First-principles data

ClHNiO (R3m); r²SCAN+U+rVV10; effective mass of holes in the a–b plane: 1.5 m_0
AgCsS<sub>3</sub>Zr (P2<sub>1</sub>/m); r²SCAN+rVV10; effective hole mass parallel to b: 0.49 m_0; [101] hole mass: 1.3 m_0